First-principles data

With PET-OMAD-S (machine-learned potential), we obtain for a (110) slab of AuCuTi2 (#99) (t_film = 9.0 Å) a surface energy of 1.77 J m⁻².
With PBEsol, we obtain for a (010) slab of CdSb-type zinc monoantimonide (t_film = 7.7 Å) an ionization energy of 4.48 eV.
With MACE-MPA-0 (machine-learned potential), we obtain for the neutral hydrogen interstitial in IGZO (InGaZnO4) (#160) (relative to the pure elements, supercell of 28 atoms) an energy of formation of 0.37 eV.
Calculations on a (111) slab of fluorite-type nickel disilicide (t_film = 6.2 Å) with LDA yield a workfunction of 4.73 eV. Experimentally, NiSi2 (Fm-3m) has a work function of 5.03 eV.
Calculations on a (001) slab of N3Ta2Ti (#139) (t_film = 6.5 Å) with PBEsol yield a workfunction of 3.20 eV.
With PBE+D4, we obtain for a neutral arsenic interstitial in Al5As6Ga (#12) (calculated in a cell of 36 atoms) an average DOS within approximately ±0.4 eV of the Fermi level of 0.225 states/eV per atom.
Calculations on a (001) slab of IrSi2Ti (#11) (t_film = 12.0 Å) with r2SCAN yield an average nearest-neighbour interatomic distance of 2.413 Å, a film thickness t from the outermost nuclear positions of 11.32 Å and a shortest interatomic contact of 2.364 Å.
Calculations on a (11-20) slab of AgAsBa (#194) (t_film = 4.5 Å) with optB88-vdW (remark: doubtful: it includes the strain energy of another functional's geometry) yield a surface energy of 0.79 J m⁻².